elementary step SiCl2I2* → SiClI2* + Cl* on the Si-terminated (011) surface of IrSi (axes b < a < c) by optB88-vdW//rev-vdW-DF2 (remark: not checked against measurements) → reaction energy (each species adsorbed separately) -1.72 eV
gas-phase reaction TaCl4(NEt2) → TaHCl4 + EtN=CHMe by r2SCAN-D4//PBE0-D3(BJ) (remark: not checked against measurements; the saddle lies below the separated products) → activation enthalpy at 298 K (one step) 174.1 kJ/mol
pre-reactive complex in the gas-phase reaction of WCl5 with CH3CH(CH3)OH forming W(CH3CH(CH3)O)Cl4 and HCl, S = 1/2 by ωB97M-V//ωB97X-D3(BJ) (remark: not checked against measurements; strong spin-orbit coupling is left out) → enthalpy at 298 K relative to the separated reactants -93.2 kJ/mol
O2 adsorbed on bare wurtzite-phase ZnO(10-10), coverage 0.75 × 10¹⁴ cm⁻², molecular state by HSE06-D3//r2SCAN+rVV10 (remark: not checked against measurements) → adsorption energy (negative if bound) -0.14 eV
low-cristobalite SiO2(101) with 4.9 single silanol groups per square nanometre, reaction Si-O-H* + HfCl4 → Si-O-HfCl3* + HCl (next cycle's ligand exchange; following O-H* + SiCl4 → O-SiCl3* + HCl and then O-SiCl3* + H2O → O-SiCl2(OH)* + HCl and then O-SiCl2(OH)* + H2O → O-SiCl(OH)2* + HCl and then O-SiCl(OH)2* + H2O → O-Si(OH)3* + HCl; the grafted Si is bonded to one O of the surface), surface supercell of 1.63 nm² by transition-state theory on HSE06-D3(BJ)//r2SCAN+rVV10 (remark: r2SCAN+rVV10 missed its lab check on barriers) → log10 of the rate constant of crossing the barrier in s⁻¹ (from the adsorbed state, 100 °C) 1.9, log10 of the rate constant of crossing the barrier in s⁻¹ (from the adsorbed state, 200 °C) 4.2, log10 of the rate constant of crossing the barrier in s⁻¹ (from the adsorbed state, 300 °C) 5.7, log10 of the rate constant of crossing the barrier in s⁻¹ (from the adsorbed state, 400 °C) 6.8
amorphous In-Ga-Zn oxide (In:Ga:Zn = 4:2:3), Zn atom (bonded to 4 O at 1.86 to 2.12 Å), defect-free, quenched sample 4 by HSE06 on r2SCAN geometries (remark: such values missed their lab check; a learned potential made the glass) → quadrupole coupling C_Q of ⁶⁷Zn -31.7 MHz
N2H4 on NH-precovered Ir(111) (3.9 NH/nm²), A = 1.03 nm² by RPBE//rev-vdW-DF2 (remark: the same calculation in rev-vdW-DF2 missed its lab check on clean surfaces; the layer has a lower arrangement that the search missed; the search may have missed a lower arrangement of the layer) → adsorption energy (negative if bound) -0.44 eV, change in adsorption energy from the clean surface (positive if weaker) 0.30 eV
sinoite (disilicon dinitride oxide), point defect Fe(Si), charge 0, spin 2, about C1 symmetry, nucleus: N with 2 Si at 1.70 Å and 1 Fe at 1.88 Å, 1.88 Å from the atom with the most spin by DD-PBE0 on HSE06 geometries → isotropic ¹⁴N hyperfine coupling a 8.56 MHz, axial ¹⁴N hyperfine coupling b (A∥ = a + 2b) -1.21 MHz, quadrupole coupling eQVzz/h of ¹⁴N -1.56 MHz, net spin on the atom (in its Voronoi cell) 0.177 electrons
dissociative electron capture by gaseous CH2FCHF2 to form atomic hydrogen and CHF2CHF⁻ (a loose cluster of fragments), parent molecule: 1,1,2-trifluoroethane by r2SCAN-D4//ωB97X-D3(BJ) (remark: not checked against measurements) → thermochemical threshold energy at 0 K 2.39 eV
monoclinic hafnium oxide (space group P21/c, #14), point defect Ni(Hf), charge -1, spin 1/2, about C1 symmetry, nucleus: O with 3 Hf at 2.13 to 2.30 Å and 1 Ni at 2.22 Å, 2.22 Å from the atom with the most spin by r2SCAN on HSE06 geometries (remark: the ground state is unsure; in a test radical the isotropic part was over 25% off the all-electron value) → isotropic ¹⁷O hyperfine coupling a -7.68 MHz, axial ¹⁷O hyperfine coupling b (A∥ = a + 2b) 1.63 MHz
polar o-HfO2 with 25% of the cations replaced by Zr, fully relaxed (zero stress), one Hf24Zr8O64 SQS realization, single ferroelectric domain, Voigt axes 1 ∥ long lattice vector and 3 ∥ P counted from fluorite by r2SCAN+rVV10 (remark: not checked against measurements) → piezoelectric constant e33 -1.46 C/m², piezoelectric constant e31 -1.58 C/m², piezoelectric constant e32 -1.54 C/m², piezoelectric constant e15 -0.24 C/m², piezoelectric constant e24 0.66 C/m²
Al(CH3)Cp adsorbed on Al-terminated Al3Ti(110) by rev-vdW-DF2 (remark: this method missed its lab check) → formation energy (against Al(s), CH4(g) and H2(g)) 5.24 eV
tantalum (Ta) (space group Im-3m, #229), point defect Ni(Ta) by RPBE (remark: the same calculation in PBEsol missed its lab check) → isotropic principal value of the elastic dipole (positive if it expands the crystal) -8.1 eV
antimony–xenon neutral-atom pair in isolation, lowest unrestricted SCF solution located by scalar-relativistic r2SCAN → expectation value of S² (0.35 Å apart) 3.75, expectation value of S² (0.4 Å apart) 3.76, expectation value of S² (0.45 Å apart) 0.75, expectation value of S² (0.5 Å apart) 0.75, expectation value of S² (0.6 Å apart) 3.76, expectation value of S² (0.7 Å apart) 0.76
wurtzite AlN (space group P63mc), Ti on Al's site, neutral, 1 unpaired electron, 1e20 defects/cm³ by HSE06 (partly with r2SCAN force constants) + T-matrix and Boltzmann transport (remark: the same calculation in r2SCAN missed its lab check; leaves out scattering by the defect's spin or reorientation) → mean phonon-defect scattering rate from the mass change alone (2 THz) 0.075 ns⁻¹, mean phonon-defect scattering rate from the mass change alone (3 THz) 0.44 ns⁻¹, mean phonon-defect scattering rate from the mass change alone (4 THz) 1.7 ns⁻¹, mean phonon-defect scattering rate from the mass change alone (6 THz) 22 ns⁻¹, mean phonon-defect scattering rate from the mass change alone (8 THz) 41 ns⁻¹, mean phonon-defect scattering rate from the mass change alone (12 THz) 32 ns⁻¹
YCu2Si2 (space group I4/mmm, #139) by r2SCAN with spin–orbit coupling (remark: not checked against measurements) → ballistic conductance per area (across the (001) plane) 0.482 ×10¹⁵ S/m², ballistic conductance per area (across the (100) plane) 0.460 ×10¹⁵ S/m², ballistic conductance per area (across the (110) plane) 0.434 ×10¹⁵ S/m², ballistic conductance per area (across the (101) plane) 0.467 ×10¹⁵ S/m², ballistic conductance per area (across the (111) plane) 0.441 ×10¹⁵ S/m², ballistic conductance per area (mean over all planes) 0.468 ×10¹⁵ S/m²
Ag in place of one Si atom 4.6 Å below the Si-terminated NiSi2(111) surface by rev-vdW-DF2 (remark: this method missed its lab check on pure metals) → substitution energy (Ag taken from solid Ag, Si returned to solid Si) 0.53 eV
gas-phase dissociation B(NMe3) → B + NMe3 by B2GP-PLYP-D3(BJ)//ωB97X-D3(BJ) (remark: not checked against measurements) → bond dissociation energy at 0 K 0.91 eV
Si(111), with one F on each top Si atom, surface F atom (bonded to Si; level with the surface's top heavy atom; one of 9 alike) by PBEsol ΔSCF on r2SCAN+rVV10 geometries (remark: an idealized termination) → core-level F 1s binding energy (from the vacuum level, calibrated to one measured line) 691.74 eV
amorphous In-Ga oxide (In:Ga = 2:1), O atom (bonded to 4 In; 2.84 Å from the defect) at an O vacancy holding one H (charge -1; as H on metal; the missing O was bonded to 2 In and 1 Ga; nearest metals In at 1.8 Å, In at 2.2 Å, Ga at 2.9 Å, Ga at 3.2 Å and Ga at 3.2 Å) by DFT-r2SCAN (remark: such values missed their lab check; a learned potential made the glass; it may ionize in a larger cell; metals trap two of the electrons, and in HSE06 such forms are almost never as stable as charge +1) → quadrupole coupling C_Q of ¹⁷O 1.93 MHz, field-gradient asymmetry η 0.57
protonolysis reaction HfI4(g) + HCl(g) → HfClI3(g) + HI(g) by transition-state theory with Eckart tunneling on ωB97M-V//ωB97X-D3(BJ) (remark: this method missed its lab check on rates) → log10 of the reaction probability per collision (100 °C, high-pressure limit) -7.4, log10 of the reaction probability per collision (200 °C, high-pressure limit) -6.5, log10 of the reaction probability per collision (300 °C, high-pressure limit) -5.9, log10 of the reaction probability per collision (400 °C, high-pressure limit) -5.4
uncovered (110) face of tungsten, Si atom (bonded to 2 H and N, and to 2 W of the surface; one of 2 alike) of intact adsorbed trisilylamine, surface coverage 0.88 nm⁻² by RPBE ΔSCF on r2SCAN+rVV10 geometries (remark: its lab check passed, but had no case like this; partly dissociated, with a bond stretched by over 18%; at best metastable, as a reacted form is lower) → core-level Si 2p3/2 binding energy (from the Fermi level, calibrated to one measured line) 100.59 eV
amorphous mixed oxide of indium, gallium and zinc in the atomic proportions 1:3:6, Ga atom (neighbours O at 1.80, 1.83, 1.88 and 1.90 Å; nearest metal Zn at 3.11 Å; 4.53 Å from the defect) at an O vacancy (charge +1; the missing O was bonded to 1 Ga and 3 Zn; nearest metals Zn at 1.7 Å, Zn at 2.0 Å, Zn at 2.6 Å, Ga at 2.7 Å and Ga at 3.4 Å) by DFT-r2SCAN (remark: not checked against measurements; a learned potential made the glass; this method's Ga and In couplings were 30 to 70% too small in two measured radicals; the isotropic part lacks core polarization; this form is never the stable one in HSE06) → isotropic ⁶⁹Ga hyperfine coupling 35.7 MHz, principal ⁶⁹Ga hyperfine value (smallest in size) 33.5 MHz, principal ⁶⁹Ga hyperfine value (middle in size) 33.7 MHz, principal ⁶⁹Ga hyperfine value (largest in size) 40.0 MHz
dissociation of adsorbed C2H2 into 2 adsorbed CH on the Si-terminated NbSi2(10-12) surface by rev-vdW-DF2 (remark: this method missed its lab check) → activation barrier from the adsorbed reactant 0.76 eV, energy of the transition state relative to the gas-phase reactant -1.91 eV
gaseous Ti(g) atom, spin-unrestricted, lowest state obtained by scalar-relativistic Hartree-Fock → net number of unpaired spins 2
wurtzite-type Al0.83Sc0.17N with lanthanum substituted on 16.7% of the cation sites, σ = 0, single SQS configuration, Al32Sc8La8N48 by DFT-r2SCAN (remark: the same calculation in r2SCAN+rVV10 missed its lab check) → optical permittivity perpendicular to c 5.52, optical permittivity along c 5.59
TS2 (Si–O hydrolysis by H2O, SiO2 model cluster Si(OH)3-OSi(OH)3, aqueous phase), 1 further explicit water, in pure water, associative path; at this point: Si-O breaks and 2 H transfers by ωB97M-V/SMD//B3LYP-D4 → Si-O Wiberg bond order (bond to the leaving group) 0.49, intrinsic atomic orbital charge on the central Si 1.88 e, intrinsic atomic orbital charge on the leaving O -1.02 e
magnesium–indium neutral-atom pair in isolation, lowest electronic state found, classical scattering, repulsive part of the potential, vs. center-of-mass energy by scalar-relativistic r2SCAN (remark: not checked against measurements) → momentum-transfer cross section (at 100 eV) 3.71 Å², momentum-transfer cross section (at 300 eV) 2.25 Å², momentum-transfer cross section (at 1000 eV) 1.10 Å², momentum-transfer cross section (at 3000 eV) 0.524 Å²
reaction WCl6(g) + 7/2 SiH3N(CH3)2(g) → WSi2(s) + 3/2 SiCl4(g) + 7/2 HN(CH3)2(g) + 7/2 H2(g) by optB88-vdW//rev-vdW-DF2 (remark: this method missed its lab check, putting depositions too far uphill) → electronic reaction energy -3.08 eV, reaction free energy with each gas at 1 bar (200 °C) -5.08 eV, reaction free energy with each gas at 1 bar (300 °C) -5.52 eV, reaction free energy with each gas at 1 bar (400 °C) -5.94 eV
CHOH* → CH* + OH* on Pt(111) by rev-vdW-DF2 → C-O distance in the transition state (breaking bond) 2.22 Å, magnitude of the transition state's imaginary frequency (rigid slab) 298 cm-1, net Bader charge on the adsorbate in the transition state -0.32 e, zero-point correction to the forward barrier -0.08 eV
bulk CsCl-type RhAl, stress-free by r2SCAN+rVV10 (remark: not checked against measurements) → lattice constant a 2.975 Å
elementary step *HI → *H + *I on Mo(111) by harmonic transition-state theory on r2SCAN+rVV10//rev-vdW-DF2 (remark: the same calculation in rev-vdW-DF2 missed its lab check on barriers) → log10 of the forward rate constant in s⁻¹ (200 °C) 12.0, log10 of the forward rate constant in s⁻¹ (300 °C) 12.2, log10 of the forward rate constant in s⁻¹ (400 °C) 12.3, log10 of the backward rate constant in s⁻¹ (300 °C, per site at unit coverages) -11.0, log10 of the reaction probability per collision from the gas (300 °C) 0.0